DFT results

Au3CaSr2Si6 [C2/m] was studied in DFT (r2SCAN), where its atomic volume equals 21 A^3/atom.
Within DFT (r2SCAN), Ba2SH2 [P-3m1] (external pressure of 3 GPa) is found to have a change in cell volume of -7.044 %.
BeZn3Te4 [P-43m] was studied in BEEF-vdW, where its atomic volume equals 28 A^3/atom.
Within DFT (r2SCAN), Cu2Co3Fe [P2/m] (remark: without LO-TO splitting) is found to have a highest-frequency Γ mode without LO–TO splitting of 288 cm⁻¹.
Zn3CuSc2 [R-3m] was studied in DFT-PBEsol, where its heat of formation equals -0.3 eV atom⁻¹.
Within PBEsol+D3(BJ), wurtz-stannite CdAg2SiS4 (strained +1.2% in shear between [010] and [100]) is found to have an energy relative to the unstrained structure of 0.089 meV atom⁻¹ and a shearing stress of 0.114 GPa.
Within PET-OMat-S (machine-learned potential), ScAl2B6 [P6/mmm] is found to have a C44 of 70.11 GPa, a Poisson's ratio (Voigt–Reuss–Hill average) of 0.221, a v_L (polycrystal) of 10.83 km/s, a transverse wave speed c_T in a polycrystalline solid of 6.481 km/s and a Debye temperature derived from elastic moduli of 1029 K.
beta-MoB [Cmcm] (+1% biaxial strain in the (010) plane) was studied in PET-OMat-S (machine-learned potential), where its energy relative to the unstrained structure equals 3.142 meV atom⁻¹ and its mean in-plane stress (negative in compression) equals 4.822 GPa.